Computed values

With strained cells' stresses (r2SCAN), we obtain for MgLi2SiS4 (space group Pmn21) a longitudinal elastic constant supplied to AMSET of 70 GPa.
With strained cells' stresses (r2SCAN), we obtain for InMg2AgS4 (space group Cm) a longitudinal elastic constant supplied to AMSET of 78 GPa.
With strained cells' stresses (r2SCAN), we obtain for ordered Mg0.75Cd0.25S (space group P-43m) a longitudinal elastic constant supplied to AMSET of 86 GPa.